Ni2AgSi4 (R-3m, rhombohedral)
functional: DFT (r2SCAN)
average interband ε₂ between 800 and 2500 nm: 16

VGa2Al (I-4m2, tetragonal)
functional: DFT (r2SCAN)
shear modulus μ: 100 GPa
tensile modulus: 241 GPa
lateral contraction ratio ν: 0.20
mass density: 6.30 g/cc
bulk modulus under hydrostatic loading: 132 GPa
universal anisotropy index A^U: 0.23